1. BeAsH (Pmc21): r2SCAN calculated band gap E$_{g}$ 0.4 eV
2. tetragonal AgCuO$_{2}$ (I4$_{1}$22): r2SCAN calculated band gap E$_{g}$ 0.1 eV
3. CaIr2Si2 (P4/nmm): HSE06 calculated band gap E$_{g}$ 0.0 eV
4. In(NH3)(NH2)F2 (P21/c): HSE06 calculated band gap E$_{g}$ 5.3 eV
5. Cs2ZnSn (Cmcm): HSE06 calculated band gap E$_{g}$ 1.1 eV
6. hexagonal BaSn$_{5}$ (P6/mmm): r2SCAN calculated band gap E$_{g}$ 0.0 eV; vs expt.: band gap = 0 eV (hP6-BaSn5 type, a metal, no gap)
7. orthorhombic CaLaCuS$_{3}$ (Pnma): HSE06 calculated band gap E$_{g}$ 1.9 eV
8. monoclinic K$_{2}$Ti(O$_{2}$)F$_{4}$·H$_{2}$O (P2$_{1}$/c): r2SCAN calculated band gap E$_{g}$ 3.0 eV
9. NaYUS4 (Imma): HSE06 calculated band gap E$_{g}$ 2.5 eV
10. InPTe4 (P-42c): HSE06 calculated band gap E$_{g}$ 1.0 eV
11. monoclinic OsSe$_{2}$Br$_{12}$ (C2/m): HSE06 calculated band gap E$_{g}$ 1.3 eV
12. Y3In3USe8 (R-3m): r²SCAN+rVV10 calculated band gap E$_{g}$ 0.4 eV
13. Sr2YSbO6 (Fm-3m): HSE06 calculated band gap E$_{g}$ 5.5 eV
14. monoclinic Zn$_{2}$Sn$_{2}$As$_{3}$P (C2): HSE06 calculated band gap E$_{g}$ 1.0 eV
15. orthorhombic C$_{3}$H$_{8}$MnN$_{2}$O$_{6}$ (Pna2$_{1}$): HSE06 calculated band gap E$_{g}$ 5.0 eV
16. CrTa2O5N (P21): HSE06 calculated band gap E$_{g}$ 2.9 eV
17. orthorhombic NaB$_{3}$O$_{5}$ (Pna2$_{1}$): HSE06 calculated band gap E$_{g}$ 8.0 eV
18. triclinic W$_{4}$PCl$_{11}$ (P1): r²SCAN+U+rVV10 calculated band gap E$_{g}$ 2.0 eV
19. monoclinic NiCoAs$_{2}$S$_{2}$ (P2$_{1}$): HSE06 calculated band gap E$_{g}$ 0.0 eV
20. trigonal PdO$_{2}$ (P$\bar{3}$m1): HSE06 calculated band gap E$_{g}$ 2.5 eV
21. orthorhombic Cs$_{4}$Au$_{3}$As (Pmm2): HSE06 calculated band gap E$_{g}$ 0.2 eV
22. Tl2ThI4Br2 (C2/m): HSE06 calculated band gap E$_{g}$ 3.6 eV
23. rhombohedral Rb$_{4}$Hg$_{3}$F$_{12}$ (R$\bar{3}$m): r2SCAN calculated band gap E$_{g}$ 0.0 eV
24. Na3In3TeS8 (R-3m): HSE06 calculated band gap E$_{g}$ 1.9 eV